Simulation summary

Formula, System, Method, Remark, Adsorption reaction energy of the weakest-bound molecule in the layer (negative = exothermic) [eV]
"methylated a-SiO2 representing SiOCH, with surface densities of 2.8 nm⁻² for Si-CH3 and 1.4 nm⁻² for OH", "full inhibitor layer of aniline (bound by aniline → C6H6N* + H*, opening a bond of the surface), surface cell area 1.45 nm², 4.1 molecules nm⁻²", r²SCAN+rVV10, this method missed its lab check on layers' densities and losses; one patch of a glass that a learned potential made; sensitive to the site; the layer with a gap isn't in its best packing; the slab may have a lower form; this layer may not form, -0.53